Crystal & Symmetry & System & Functional & Remark & Result & observed \\
\hline
VLuO3 perovskite & - & - & r2SCAN+U & - & density ρ 8.31 g/cm³; energy relative to the most stable decomposition products -22 meV per atom & - \\
orthorhombic lithium ozonide (LiO3) & Imm2 & compare: mixture & PBEsol against the same mixture & - & energy above the competing phase assemblage at the GGA-PBEsol level 32 meV per atom & - \\
cubic FeLiRb2F6 & Fm-3m & - & r2SCAN & - & largest local moment 4.03 Bohr magnetons; saturation magnetization 0.00 T; energy gain of the FM state over the most stable alternative spin configuration -2 meV per magnetic atom & - \\
RbVO3 & Pbcm & - & PBE & - & magnetic moment 0.00 Bohr magnetons per atom & - \\
orthorhombic Al2Be3Ni & Cmcm & - & r2SCAN & - & magnetic moment 0.00 Bohr magnetons per atom & - \\
rhombohedral aluminum hydroxide (Al(OH)3) & R3c & nonmagnetic calculation & r2SCAN+rVV10 & - & density ρ 2.74 g/cm³; energy of cohesion 4.66 eV atom⁻¹ & Al(OH)3 (P21/c): cohesive energy = 4.4381 eV per atom (enthalpy of atomisation at 298.15 K); Al(OH)3 (gibbsite, P21/c): density = 2.3 g/cm³ (mineral, from specific gravity) \\
PbOs2O6 & P-1 & - & r2SCAN & - & density ρ 10.34 g/cm³; energy of cohesion 5.20 eV atom⁻¹ & - \\
orthorhombic La2NCl3 & Ibam & - & PBE & - & enthalpy of formation -2.24 eV atom⁻¹ & - \\
tetragonal BaFrCl3 & I4/mcm & start: r²SCAN & G0W0 from r2SCAN & - & minimum direct G0W0 band gap (r2SCAN starting point) 7.76 eV; offset of the smallest direct gap above the band gap in G0W0 starting from r2SCAN 0.00 eV & - \\
TaI3Br2 & P63/mmc & - & r2SCAN+rVV10 & - & lowest zone-centre optical mode frequency -17 1/cm; maximum phonon frequency ω_max at Γ (with NAC) 261 1/cm & - \\
rhombohedral barium hexafluorotitanate (BaTiF6) & R-3m & - & r2SCAN+U & - & atomic volume 14.3 A^3/atom & - \\
tetragonal RuAlO4 & I4_1md & - & HSE06 & - & enthalpy of formation -1.82 eV atom⁻¹ & - \\
monoclinic EuPO3 & P2_1/c & - & r2SCAN & the magnetic order is undecided & magnetic moment 1.40 Bohr magnetons per atom & - \\
ZnTi3C2 MAX phase & - & - & r2SCAN & - & enthalpy of formation -0.77 eV atom⁻¹ & - \\
LaPt2Al & Cmcm & - & PBEsol & - & density ρ 11.50 g/cm³; DOS(E_F) 0.47 per eV per atom & - \\
Mn2BeB2 & Immm & - & r2SCAN & - & largest local moment 2.01 Bohr magnetons; saturation magnetization 1.11 T; abs((N_↑ − N_↓)/(N_↑ + N_↓)) at E_F 20 %; energy gain of the FM state over the most stable alternative spin configuration 104 meV per magnetic atom & - \\
CrIClF & Fddd & - & r2SCAN+U & - & enthalpy of formation -1.61 eV atom⁻¹ & - \\
triclinic Cu9O8 & P-1 & - & r2SCAN & - & magnetic moment 0.00 Bohr magnetons per atom & - \\
rhombohedral Cr5Li4O10 & R-3m & - & r2SCAN & - & density ρ 4.29 g/cm³; energy relative to the most stable decomposition products 42 meV per atom; energy of cohesion 5.10 eV atom⁻¹; DOS(E_F) 0.24 per eV per atom & - \\
orthorhombic TiHfCoO5 & Cmc2_1 & - & PBE & - & largest local moment 2.38 Bohr magnetons; saturation magnetization 0.00 T; energy gain of the FM state over the most stable alternative spin configuration -33.6 meV per magnetic atom & - \\
tetragonal cobalt trifluoride (CoF3) & P4_2/mnm & - & r2SCAN+U & - & largest local moment 3.09 Bohr magnetons; saturation magnetization 0.00 T; energy gain of the FM state over the most stable alternative spin configuration -82.9 meV per magnetic atom & CoF3 (rhombohedral VF3 type, R-3c): ordered moment = 4.4 μB (for Co, neutron diffraction) \\
trigonal potassium hexafluoropalladate(IV) (K2PdF6) & P-3m1 & - & r2SCAN & - & magnetic moment 0.00 Bohr magnetons per atom & - \\
rhombohedral hydrogen silsesquioxane (H2Si2O3) & R-3 & - & HSE06 & - & calculated lowest direct bandgap 8.25 eV & - \\
monoclinic Mo2RbBr4Cl3 & C2 & - & r2SCAN+rVV10 & - & calculated band gap 2.02 eV & - \\